First-principles data

formula & case & functional & fraction of the surface covered by the molecules' van der Waals spheres & diameter of the widest opening [Å] & mean height of the molecules' top atoms above the surface [Å] \\
\hline
clean Ru(0001) & inhibitor layer of pentanenitrile (bound by BuCN → C5H8N* + ½ H2), 1.57 nm² surface unit cell, packing density 0.6 molecules/nm² & r²SCAN+rVV10 & 0.22 & 9.1 & 4.0 \\